[r2SCAN+rVV10] 3R-InSe, Mnᵢ: distance from the Mn atom to its nearest neighbour, Se (charge +2) = 2.71 Å, distance from the Mn atom to its nearest neighbour, Se (charge +1) = 2.55 Å, distance from the Mn atom to its nearest neighbour, Se (charge 0) = 2.47 Å